Computed values

Within r2SCAN+rVV10, ZnP5S3 [P-1] is found to have an atomic volume of 20.6 A^3/atom. Within r2SCAN+rVV10, sodium tetrabromoaluminate [P212121] is found to have a magnetization M of 0.00 μB/atom. MgAuAl [Pnma] was studied in DFT (PBE), where its calculated bandgap equals 0.00 eV. Within r2SCAN+rVV10, ZrO(OH)2·6H2O [P2/m] is found to have an atomic volume of 8.7 A^3/atom. Within r2SCAN+rVV10, Li3TlTiSe4 [P-43m] is found to have a formation energy of -1.16 eV per atom. Within r2SCAN+rVV10 with independent particles and HSE06's gap, at long wavelengths, Li3AuS2 [Ibam] (gap: HSE06, wavelength: 589, thickness: 500) is found to have a long-wavelength refractive index (IPA) of 2.32 and an independent-particle birefringence Δn in the long-wavelength limit of 0.018. AlWO3F3 [R3] was studied in r2SCAN meta-GGA, where its decomposition energy (negative if stable) equals 60 meV/atom. Within r2SCAN's bands with HSE06's correction to the gap (with spin-orbit coupling), SiHI [P21/m] (temperature: 300, carriers: holes, doping: 19) is found to have a calculated SOC-corrected band gap of 2.14 eV.